{"formula": "perovskite CaMoO3", "case": "(1 0 0)-oriented surface", "xc": "r2SCAN", "WF [eV]": 3.71}
{"formula": "tellurium(IV) oxide", "sg": "P-42_1m, No. 113", "xc": "r2SCAN+D4", "ρ_calc [g cm⁻³]": 5.17, "observed": "TeO2 (P41212): density 5.9 g/cm³"}